Simulation summary

compound & case & method & remark & result \\
\hline
otherwise H-covered Ge(110) & reaction H2Se(g) → SeH* + H* (dissociative adsorption) at two bonded surface atoms (bare Ge and bare Ge), 1.36 nm² cell & transition-state theory on rev-vdW-DF2//r²SCAN+rVV10 & r2SCAN+rVV10 missed its lab check on barriers & log10 r (r in s⁻¹ per free site), from the gas phase at 1 Torr and 300 °C 4.6; log10 r (r in s⁻¹ per free site), from the gas phase at 1 Torr and 400 °C 4.2; log10 r (r in s⁻¹ per free site), from the gas phase at 1 Torr and 500 °C 4.0; log10 k_ads→TS (k in s⁻¹) at 300 °C 10.5; log10 k_ads→TS (k in s⁻¹) at 400 °C 10.8; log10 k_ads→TS (k in s⁻¹) at 500 °C 11.0 \\
amorphous SiO2 with 4.1 OH per nm² & etch step (*O)3SiF + NH3(g) → (*O)2SiF(NH2) + *OH (NH3 breaking the Si-O back bond), at the Si that starts bonded to F at 1.58, O at 1.60, O at 1.61 and O at 1.63 Å, whose 1.61 Å bond breaks, 1.45 nm² cell & transition-state theory on RPBE//r²SCAN+rVV10 & r2SCAN+rVV10 missed its lab check on barriers; a higher saddle may lie on the way; one patch of a glass that a learned potential made; one site of one small amorphous model; the reference surface relaxed to a lower form; the surface is metastable, as it has a lower form & log₁₀ of the barrier-crossing rate (s⁻¹ per free site) from the gas phase at 25 °C and 1 Torr -12.5; log₁₀ of the barrier-crossing rate (s⁻¹ per free site) from the gas phase at 250 °C and 1 Torr -6.5; log₁₀ of the barrier-crossing rate (s⁻¹ per free site) from the gas phase at 600 °C and 1 Torr -3.2; log10 of the elementary-step rate constant in s⁻¹ from the adsorbed state at T = 25 °C -6.0; log10 of the elementary-step rate constant in s⁻¹ from the adsorbed state at T = 250 °C 1.6 \\
H-covered 4H-SiC(000-1) & reaction AlCH3(g) + H* → AlH(CH3)* (insertion in a surface bond) at a surface C atom, 0.98 nm² cell & transition-state theory on r²SCAN+rVV10 & not checked against measurements & log10 r (r in s⁻¹ per free site), from the gas phase at 1 Torr and 1100 °C -1.8; log10 r (r in s⁻¹ per free site), from the gas phase at 1 Torr and 1350 °C -0.9; log10 r (r in s⁻¹ per free site), from the gas phase at 1 Torr and 1600 °C -0.2 \\
clean Si(001)-2x1, rebonded SB-stepped & reaction SiH4(g) → SiH3* + H* (dissociative adsorption) at the two atoms of the upper terrace's last dimer (bare Si and bare Si), 4.73 nm² cell & transition-state theory on rev-vdW-DF2//r²SCAN+rVV10 & r2SCAN+rVV10 missed its lab check on barriers; the steps were kept buckled, though a level form with spins is lower in some methods & log10 r (r in s⁻¹ per free site), from the gas phase at 1 Torr and 400 °C 2.3; log10 r (r in s⁻¹ per free site), from the gas phase at 1 Torr and 600 °C 2.5; log10 r (r in s⁻¹ per free site), from the gas phase at 1 Torr and 800 °C 2.6; log10 r (r in s⁻¹ per free site), from the gas phase at 1 Torr and 1000 °C 2.8; log10 k_ads→TS (k in s⁻¹) at 400 °C 8.5; log10 k_ads→TS (k in s⁻¹) at 600 °C 9.2 \\
H-terminated Si(001)-(2×1) & reaction Si2H6(g) + H* → Si2H5* + H2(g) (exchange with a surface group; the molecule's Si atom gives one of its own H atoms to the leaving group, and takes the surface's) at a surface Ge atom next to Si, 2.36 nm² cell & transition-state theory on ωB97M-V//r²SCAN+rVV10 & not checked against measurements & log10 r (r in s⁻¹ per free site), from the gas phase at 1 Torr and 400 °C -10.3; log10 r (r in s⁻¹ per free site), from the gas phase at 1 Torr and 600 °C -7.1; log10 r (r in s⁻¹ per free site), from the gas phase at 1 Torr and 800 °C -4.9; log10 r (r in s⁻¹ per free site), from the gas phase at 1 Torr and 1000 °C -3.5; log10 k_ads→TS (k in s⁻¹) at 400 °C -3.0; log10 k_ads→TS (k in s⁻¹) at 600 °C 0.9 \\
β phase of the clean GaAs(001)-c(4×4) surface & reaction Ga(CH3)3(g) → Ga(CH3)2* + CH3* (dissociative adsorption) at the two atoms of one dimer (bare As and bare As), the dimer is the middle one of its block, 1.28 nm² cell & transition-state theory on r²SCAN+rVV10 & this method missed its lab check on barriers & log10 r (r in s⁻¹ per free site), from the gas phase at 1 Torr and 400 °C -6.2; log10 r (r in s⁻¹ per free site), from the gas phase at 1 Torr and 550 °C -5.0; log10 r (r in s⁻¹ per free site), from the gas phase at 1 Torr and 700 °C -4.1; log10 k_ads→TS (k in s⁻¹) at 400 °C 2.3; log10 k_ads→TS (k in s⁻¹) at 550 °C 4.1; log10 k_ads→TS (k in s⁻¹) at 700 °C 5.4 \\